{"formula": "Li2PtI6", "sg": "R-3", "xc": "r2SCAN shifted to the HSE06 gap + SOC", "RI (long-wavelength limit)": 2.59, "high-frequency dielectric constant": 6.73, "index of refraction at 589 nm": 3.21, "birefringence Δn at long wavelengths": 0.027, "birefringence at 589 nm": 0.115, "energy at which direct absorption first reaches 1 per micrometre [eV]": 1.85}